Computed values

NH2 on rutile SnO2(110) with a fluorinated surface of 4.7 terminal and 4.7 bridging F per nm² (molecular adsorption, coverage 0.78 nm⁻²) was studied in r2SCAN+rVV10, where its shortest adsorbate–surface N–Sn distance equals 2.24 Å, its shortest N-H···F hydrogen bond length, from adsorbate H to acceptor F equals 1.99 Å and its largest change in N-H bond length on adsorption equals -0.008 Å.